At the HSE level, the Hf–O complex (Hf_Zr–Oᵢ) in m-zirconium(IV) oxide (charge -1, spin 1/2, about C1 symmetry, nucleus: Zr with 8 O at 2.06 to 2.37 Å, 2.35 Å from the atom with the most spin) (remark: this charge is never the stable one; the isotropic part is numerically unsure by about 3 MHz; the isotropic part lacks core polarization) shows an isotropic component of the ⁹¹Zr hyperfine tensor of 4.31 MHz. At the DD-PBE0 on HSE06 geometries level, a substitutional La impurity at the Hf site (LaHf) in ordered Hf₀.₅Zr₀.₅O₂ (space group No. 7) (polar orthorhombic phase, Hf and Zr in alternate (001) planes, charge +1, spin 1, about C1 symmetry, nucleus: Zr with 7 O at 2.03 to 2.28 Å, 8.3 Å from the atom with the most spin) (remark: a lower, rearranged state exists; the defect's images may have set the spin's place; the isotropic part is numerically unsure by about 3 MHz; the isotropic part lacks core polarization) shows an isotropic component of the ⁹¹Zr hyperfine tensor of -6.94 MHz.